DFT results

As2Ge3S3 in Pmn2_1
functional: r2SCAN+rVV10
density ρ: 4.43 g/cc
energy above the convex hull of competing phases: 57 meV atom⁻¹
cohesive energy: 3.65 eV atom⁻¹

I2Te2Th in P-1
functional: vdW-DF3-opt2
density ρ: 6.22 g/cc
energy above the convex hull of competing phases: 9 meV atom⁻¹

AsHNiSc in P-6m2
functional: DFT-r2SCAN
density ρ: 6.10 g/cc
cohesive energy: 4.32 eV atom⁻¹
N(E_F): 0.227 per eV per atom

KAcNb2O7 in Cmc21
functional: DFT-r2SCAN
density ρ: 6.21 g/cc
energy above the convex hull of competing phases: 30 meV atom⁻¹
cohesive energy: 6.47 eV atom⁻¹